First-principles data

| crystal | method | remark | result |
|---|---|---|---|
| cyclo[C(CH2CH3)(O)CHCHCHCH] adsorbed on Ru(0001) | r²SCAN+rVV10//rev-vdW-DF2 | the same calculation in rev-vdW-DF2 missed its lab check | reaction energy to form it from the gases CH<sub>4</sub>, H<sub>2</sub>O and H<sub>2</sub> 6.01 eV |
| CHCC(ads) on Mo(321) | rev-vdW-DF2 | this method missed its lab check | ΔE<sub>f</sub> [CH<sub>4</sub>(g)/H<sub>2</sub>(g) reference] 2.30 eV |